DFT results

Compound; System; Theory; Remark; Binding energy E_b of the zinc 2p3/2 level with respect to the vacuum level of the surface without adsorbates (calibrated to one measured line) [eV]
(0001) face of wurtzite-structure ZnO after hydroxylation, carrying 5.6 OH bridges per nm²; "surface Zn atom (bonded to 4 O; 1.3 Å below the adsorbate-free surface's top heavy atom) beside intact adsorbed HCOOH, adsorbed at an areal density of 0.92/nm²"; PBEsol ΔSCF on r²SCAN+rVV10 geometries; "the slab has an unscreened polarization field; the slab's own field lowers the top's lines by roughly 0.2 eV against the substrate's; its calibration, in a metal, may not carry over; at best metastable, as a reacted form is lower; a bond of the surface opens"; 1024.72